DFT results

HSE06 run on N dopant at the O site of amorphous In-Ga-O with cation ratio In:Ga = 2:1, site: O, original bonds: In 2.12/2.15/2.24/2.26 Å, Fermi level: CBM, reference states: ½N2 and ½O2 (remark: a learned potential made the glass; not checked against measurements, and a related check on crystals missed; a single hole may be bound too weakly; one site in one model) finished: formation energy of the defect in the 0 charge state = 4.42 eV
r²SCAN run on substitutional F at the O site in a-InGaZnO with In:Ga:Zn = 1:2:1, O site with initial bond lengths O–Ga 1.95 and 1.98 Å, O–Zn 2.03 Å, O–In 2.16 Å, Fermi level at the CBM, chemical potentials from ½F2 and ½O2 (remark: a learned potential made the glass; not checked against measurements; one site in one model; in a larger cell the conduction band may take its electrons; the ion has left its site, so it's more like an interstitial near a neutral vacancy) finished: formation energy of the defect in the -1 charge state = 0.84 eV
DD-PBE0 run on one Cl atom replacing one O atom in a-InGaZnO4 at a reduced density of 4.75 g/cm³, O site originally coordinated by Ga (1.82 Å) and two In (2.06, 2.11 Å), E_F at the CBM, referenced to ½Cl2 and ½O2 (remark: a learned potential made the glass; not checked against measurements; one site in one model; a lower form of another sort isn't counted) finished: formation energy of the defect in the +1 charge state = 2.77 eV
HISS run on Zn_Hf defect near the interface between amorphous HfO2 and the amorphous InGaZn4O7 beneath it, 4.7 Å into the amorphous HfO2 from interface 1, at a site bonded to 7 O, Fermi level at the VBM of amorphous InGaZn4O7, against hcp Zn and hcp Hf (remark: one site in one model; its depth differs with its charge; a hybrid's energy for a metal is a doubtful reference; not checked against measurements) finished: formation energy, charge state -2 = 13.48 eV
RPBE//rev-vdW-DF2 run on CH3C(C)CHC(CH)CH3 adsorbed on Ru(0001) (remark: the same calculation in rev-vdW-DF2 missed its lab check) finished: formation energy with CH4(g) and H2(g) as reference states = 7.07 eV
RPBE//rev-vdW-DF2 run on Hf(N(CH3)2)3Cp(NH) adsorbed on Hf/N-terminated HfN(100) (remark: the same calculation in rev-vdW-DF2 missed its lab check) finished: E_f (vs. Hf(s), CH4(g), NH3(g), H2(g)) = 10.44 eV
rev-vdW-DF2 run on CH2C(CH2)NCCHN adsorbed on Ni-terminated δ-Ni2Si(100) (axes b < a < c) (remark: this method missed its lab check) finished: formation energy w.r.t. CH4(g) + NH3(g) + H2(g) = 6.49 eV
r²SCAN+rVV10//rev-vdW-DF2 run on CH3CHC(C)O_ads on molybdenum (321) (remark: the same calculation in rev-vdW-DF2 missed its lab check) finished: formation energy w.r.t. CH4(g) + H2O(g) + H2(g) = 2.49 eV
HISS run on substitutional F at the O site in a-InGaZnO with In:Ga:Zn = 1:3:2, O site, originally CN = 3 with r(O–Ga) = 1.84, 1.85 Å and r(O–Zn) = 1.99 Å, E_C − E_F = 0, w.r.t. ½F2 and ½O2 (remark: a learned potential made the glass; not checked against measurements; one site in one model) finished: formation energy of the defect in the +1 charge state = 0.52 eV
HSE06 run on Si vacancy close to the SiO2/strained Si0.75Ge0.25(001) interface (in-plane lattice constant of Si), 3.3 Å into the Si0.75Ge0.25 from interface 2, at a site bonded to 1 Ge + 3 Si, Fermi level at the VBM of Si0.75Ge0.25, against Si (remark: one site in one model; the defect moves or rebonds away from this site; not checked against measurements) finished: formation energy, charge state -1 = 3.05 eV
r²SCAN+rVV10//rev-vdW-DF2 run on SiIN(C(CH3)(NCH(CH3)2))(CH(CH3)2)(ads) on Si-term. CoSi2(111) (remark: the same calculation in rev-vdW-DF2 missed its lab check) finished: ΔE_f (references: CH4(g), NH3(g), SiH4(g), HI(g), H2(g)) = 4.28 eV
DD-PBE0 run on a-In-Zn-O (In:Zn = 1:1) containing an F_i defect, site where it relaxes to a fluoride ion in the -1 charge state, F coordinated to In (2.02 Å) and Zn (2.05 Å), Fermi level at the CBM, relative to ½F2 (remark: a learned potential made the glass; not checked against measurements; one site in one model) finished: formation energy of the defect in the -1 charge state = -2.59 eV
rev-vdW-DF2 run on HCO adsorbed on the Ir(111) surface precovered with 3.9 × 10^14 CH/cm², slab area 1.03 × 10⁻¹⁴ cm² per cell (remark: this method missed its lab check on clean surfaces) finished: formation energy w.r.t. CH4(g) + H2O(g) + H2(g) = 1.35 eV, E_ads − E_ads(clean surface), positive if weaker = 0.21 eV
r²SCAN+rVV10//rev-vdW-DF2 run on Pt(CH3)3 adsorbed on Si-terminated PtSi(011) (axes b < a < c) (remark: the same calculation in rev-vdW-DF2 missed its lab check; some starts fell apart, so it may be short-lived) finished: energy of formation from Pt(s), CH4(g) and H2(g) = 1.68 eV
HSE06 run on interstitial O in amorphous In-Ga-Zn oxide (In:Ga:Zn = 3:2:1), at a site where it rests at charge 0 as a peroxide ion, with O bonded to Ga at 1.93 Å, In at 2.28 Å, and O bonded to In at 2.25 Å, Fermi level at the conduction band minimum, against ½O2 (remark: a learned potential made the glass; not checked against measurements, and a related check on crystals missed; one site in one model) finished: formation energy of the defect in the -2 charge state = -0.79 eV
optB88-vdW//rev-vdW-DF2 run on CH3C(CH)N* on Al-terminated Al3Ta(110) (remark: the same calculation in rev-vdW-DF2 missed its lab check) finished: formation energy w.r.t. CH4(g) + NH3(g) + H2(g) = 2.38 eV